{"formula": "three-step thermal ALD of Rh on the Rh(111) surface with sequential RhF6, NH3 and H2 exposures", "case": "doses: 10 Pa for 2 s then 100 Pa for 10 s then 100 Pa for 10 s, with 5 s purges", "xc": "a mean-field microkinetic model on optB88-vdW//rev-vdW-DF2 (worse than guessing on published processes)", "remark": "this model missed its lab check; saturation is unsure, as dense layers rebuild the surface; self-limited growth", "net GPC (Rh, 100 °C) [atoms/nm²]": 3.6, "net GPC (Rh, 300 °C) [atoms/nm²]": 0.55, "net GPC (Rh, 400 °C) [atoms/nm²]": 0.77}